First-principles data

## IrSi (Pnma, no. 62), Cl bound to the Si vacancy, Cl next to 6 Ir and 2 Si
RPBE on rescaled r²SCAN geometries results
remark: not checked against measurements; the small cell strains the interstitial, raising its energy
vacancy trapping energy of interstitial chlorine neglecting zero-point energy (positive when trapping is favorable): 4.19 eV
trapping energy of interstitial chlorine at the vacancy (positive if trapping is favourable, including r2SCAN zero-point energy): 4.22 eV

## TaSi2 (P6222, no. 180), Cl bound to the Si vacancy, Cl next to 5 Ta and 7 Si
r²SCAN+rVV10 on rescaled r²SCAN geometries results
remark: not checked against measurements
vacancy trapping energy of interstitial chlorine neglecting zero-point energy (positive when trapping is favorable): 5.88 eV
trapping energy of interstitial chlorine at the vacancy (positive if trapping is favourable, including r2SCAN zero-point energy): 5.89 eV